Calculations on Ag2CaSiTe4 [I222, No. 23] with r²SCAN+rVV10 yield a resistivity–mean free path product along the worst axis of 916 ×10⁻¹⁶ Ω m². Calculations on MgFe6Sn6 [P6/mmm] with r²SCAN yield a resistivity–mean free path product along the worst axis of 83.1 ×10⁻¹⁶ Ω m². Calculations on Mo6ScS8 [R-3, No. 148] with r²SCAN yield a resistivity–mean free path product along the worst axis of 103 ×10⁻¹⁶ Ω m². With r²SCAN+rVV10, we obtain for GaY4Te2Se [P2/m, No. 10] a resistivity–mean free path product along the worst axis of 30.3 ×10⁻¹⁶ Ω m². With r²SCAN+rVV10, we obtain for Y4SrSe6 [Cmcm, No. 63] a resistivity–mean free path product along the worst axis of 437 ×10⁻¹⁶ Ω m². With r²SCAN+rVV10, we obtain for BiYSr [I4/mmm, No. 139] a resistivity–mean free path product along the worst axis of 153 ×10⁻¹⁶ Ω m² and a transport spin polarization P_t of 48 %. Calculations on GdMoC2 [Pnma] with r²SCAN yield a resistivity–mean free path product along the worst axis of 30.5 ×10⁻¹⁶ Ω m². Calculations on Y6Si2SbSe3 [C2/m, No. 12] with r²SCAN+rVV10 yield a resistivity–mean free path product along the worst axis of 48.8 ×10⁻¹⁶ Ω m². Calculations on Ru6VSi5 [Cmmm, No. 65] with r²SCAN yield a resistivity–mean free path product along the worst axis of 82.5 ×10⁻¹⁶ Ω m². Calculations on Pd6Hf5Mg [Immm, No. 71] with r²SCAN yield a resistivity–mean free path product along the worst axis of 23.6 ×10⁻¹⁶ Ω m². Calculations on Fe3NbB2 [Cmmm, No. 65] with r²SCAN yield a resistivity–mean free path product along the worst axis of 18.1 ×10⁻¹⁶ Ω m² and a transport spin polarization P_t of 16 %. Calculations on Ba2ScZn3Sn4 [P-4m2] with r²SCAN yield a resistivity–mean free path product along the worst axis of 98.7 ×10⁻¹⁶ Ω m². Calculations on PdIr3Si4 [Pm, No. 6] with r²SCAN yield a resistivity–mean free path product along the worst axis of 71.8 ×10⁻¹⁶ Ω m². Calculations on In2Zn2Ba [P4/nmm, No. 129] with r²SCAN yield a resistivity–mean free path product along the worst axis of 19.8 ×10⁻¹⁶ Ω m². With r²SCAN, we obtain for Ga2Ca [P6_3/mmc, No. 194] a resistivity–mean free path product along the worst axis of 131 ×10⁻¹⁶ Ω m². Calculations on GaIrRhY2 [Imm2, No. 44] with r²SCAN yield a resistivity–mean free path product along the worst axis of 34.1 ×10⁻¹⁶ Ω m².